non-crystalline InGaZnO4, O atom (bonded to 2 In, 1 Ga and 1 Zn; 3.47 Å from the defect) at interstitial H (charge +1; as a hydroxyl; nearest metals Ga at 2.3 Å, In at 2.7 Å, In at 2.8 Å, Ga at 2.8 Å and In at 3.0 Å) | DFT-r2SCAN (remark: such values missed their lab check; a learned potential made the glass) | ¹⁷O quadrupole coupling C_Q (eQV_zz/h): -1.90 MHz | electric field gradient asymmetry parameter: 0.37